We ran DFT (PBEsol) on Ge$_5$Si (space group Imm2) (under biaxial strain of -0.75% in the (001) plane) (remark: without LO-TO splitting) and found that its highest optical phonon frequency at Γ is 391 cm^-1.